At the DD-PBE0 on HSE06 geometries level, the Si_{i}–Sn_{Si} complex in diamond cubic Si (charge +1, spin 1/2, about Cs symmetry, nucleus: Si with 5 Si at 2.34 to 2.45 Å, 2.44 Å from the atom with the most spin) (remark: this charge is never the stable one) shows a local spin population from Voronoi analysis of 0.046 electrons.
According to r2SCAN on HSE06 geometries, Mg on Si's site next to a vacancy of C in 4H-SiC [P63mc] (4H polytype, charge -1, spin 1/2, on the hexagonal site of C and the quasi-cubic site of Si, about Cs symmetry, nucleus: Si with 4 C at 1.88 to 1.89 Å, 6.26 Å from the atom with the most spin, mean of 2 alike) has a local spin population from Voronoi analysis of 0.010 electrons.